Calculated properties

baddeleyite-type HfO2, Sn_Hf–V_O pair, charge -1, spin 1/2, on the O site with 3 Hf at a mean 2.08 Å, about C1 symmetry, nucleus: O with 3 Hf at 2.08 to 2.14 Å, 2.89 Å from the atom with the most spin by PBEsol on HSE06 geometries -> isotropic ¹⁷O hyperfine coupling a -15.1 MHz, axial ¹⁷O hyperfine coupling b (A∥ = a + 2b) -2.11 MHz, quadrupole coupling eQVzz/h of ¹⁷O 1.74 MHz, net spin on the atom (in its Voronoi cell) 0.029 electrons
alpha-quartz SiO2, Mg_Si, charge -1, spin 1/2, about C1 symmetry, nucleus: O with 1 Si at 1.57 Å and 1 Mg at 1.88 Å, 2.76 Å from the atom with the most spin by DD-PBE0 on HSE06 geometries (remark: HSE06, which gave the structure, may spread the hole too far) -> isotropic ¹⁷O hyperfine coupling a -16.8 MHz, axial ¹⁷O hyperfine coupling b (A∥ = a + 2b) -9.30 MHz, quadrupole coupling eQVzz/h of ¹⁷O 1.81 MHz, net spin on the atom (in its Voronoi cell) 0.052 electrons